First-principles data

Formula & Space group & Case & Theory & Computed band gap [eV] & experimental value \\
\hline
Cr$_2$NbB$_4$ & Immm & - & DFT-r2SCAN & 0.00 & - \\
CuCoY$_4$S$_2$ & Amm2 & (001) in-plane biaxial strain of +3%, no out-of-plane cell relaxation & DFT-PBEsol & 0.00 & - \\
AlHfZr$_4$N$_6$ & C2/m & ε$_{biax}$ = +0.5% in the (001) plane & DFT-HSE06 & 0.00 & - \\
InCu$_2$AgPd$_2$ & P$\bar{6}$m2 & external pressure of 4 GPa & DFT-HSE06 & 0.00 & - \\
ZnAl2O4 spinel & Fd-3m & +3.6% biaxial strain in the (111) plane, other dimensions held & DFT-HSE06 & 5.14 & - \\
SnCu$_3$ & P6$_3$/mmc & ε$_{biax}$ = +2.4% in the (11$\bar{2}$0) plane & OFR2 & 0.00 & unstrained SnCu3 (phase not stated): band gap 0 eV (a metal, no gap) \\
Sn$_4$CuPt$_3$Ba$_2$ & P$\bar{4}$m2 & external pressure of 1 GPa & HSEsol & 0.00 & - \\
GaZnHf$_4$N$_2$ & P$\bar{6}$m2 & uniaxial strain ε = +1% along [11$\bar{2}$0] & DFT-PBEsol & 0.00 & - \\
GaAl$_3$Cd$_2$Se$_8$ & C2 & - & M06-2X & 5.40 & - \\
Mo8Ru & I4/mmm & - & optB88-vdW & 0.00 & - \\
Bi$_2$PS & R$\bar{3}$m & at the lattice parameters of Bi$_2$AsS & SCAN & 0.00 & - \\
Ga$_3$InSb$_3$As & R3m & uniaxial strain ∥ [11$\bar{2}$0]: -3%, transverse dimensions constant & vdW-DF2 & 0.00 & - \\